Calculated properties

- As2Se3 (space group C2/m, #12), Sc_As, at the 4i position with 6 Se nearest neighbours at 2.68 Å on average: HSE06 (remark: this charge state isn't settled) minimum Sc–Se interatomic distance in charge state 0 2.65 Å, displacement of Sc from the lattice site in charge state 0 0.14 Å, minimum Sc–Se interatomic distance in charge state -2 2.63 Å, displacement of Sc from the lattice site in charge state -2 0.17 Å